DFT results

Formula, Space group, Functional, Result
HgPbKCl₅, #15, r2SCAN+rVV10, VBM-referenced center of mass of the occupied Hg 5d partial DOS -5.76 eV; 3p-projected electron count per Cl site in the occupied bands 5.6; VBM-referenced center of mass of the occupied Cl 3p partial DOS -1.90 eV
SnLa₃O₆, #148, r2SCAN meta-GGA, electron effective mass in the ab plane 13 m₀; conduction-band effective mass along c 1.9 m₀
C₁₇H₁₆N₂O, #1, r2SCAN+rVV10, conduction-band effective mass at 4° to the b direction 1.8 m₀; electron effective mass along a direction 3° from [100] 2.1 m₀; electron effective mass along a direction 3° from the reciprocal axis c* 9.2 m₀
FeLuPoO₆, #163, r2SCAN+U, energy offset ΔE to the next same-spin valence band 0.00 eV
TiAgIn2, P4/mmm, r2SCAN meta-GGA, 5p-projected electron count per In site in the occupied bands 2.4; DOS-weighted average of E − E_F over occupied In 5p states -3.33 eV
HfRaTeO₆, #163, r2SCAN meta-GGA, theoretical energy band gap 3.35 eV
LaMgSn, P63/mmc, r2SCAN meta-GGA, mean Bader atomic volume of lanthanum 26.5 Å³; mean Bader atomic volume of magnesium 9.5 Å³; mean Bader atomic volume of tin 47.5 Å³
BiSrK, #62, r2SCAN+rVV10, first-order pressure coefficient of the electronic gap 80.8 meV/GPa; theoretical V(dE_g/dV) -1.48 eV; theoretical V(∂E_g^dir/∂V) -1.31 eV; B 18.3 GPa
Ir₄RhNb, #65, r2SCAN meta-GGA, ε′(633 nm) -5.7; ε_2 at 633 nm 43
SnZnO₃, #62, r2SCAN meta-GGA, mean Bader effective charge Q_B of Zn 1.34 e; mean Bader effective charge Q_B of Sn 2.59 e; mean Bader effective charge Q_B of O -1.31 e
Cr₂Ag₂O₇, #12, r2SCAN shifted to the HSE06 gap, "index of refraction along a at a wavelength of 589 nm 2.84; index of refraction for b-polarized light (589 nm) 3.78; n(589 nm, E ⊥ ab) 3.86"
Sn₅La₈As, #82, r2SCAN meta-GGA, C11 98.5 GPa; C12 30.1 GPa; C13 26.2 GPa; C33 86.3 GPa; C44 21.8 GPa; C66 25.2 GPa
In₂Ag₄La, #139, r2SCAN meta-GGA, V_zz(In) 1.34 ×10²¹ V/m²; η_Q(In) 0.00; magnitude of the In quadrupole coupling constant 25.0 MHz; highest In NQR frequency 4.16 MHz
Y5SnS5, C2/m, r2SCAN+rVV10, interband imaginary permittivity ε″ at 3 eV 4.3; interband imaginary permittivity ε″ at 5 eV 5.9
Ta₃Ti₂B₆, #65, r2SCAN meta-GGA, formation energy per atom -0.90 eV per atom
AgPO4, C2/c, r2SCAN shifted to the HSE06 gap, index of refraction for b-polarized light (589 nm) 2.32; refractive index at 589 nm in a direction 39° from the a axis 2.48; index of refraction at 589 nm for light polarized 32° from the c-axis 2.73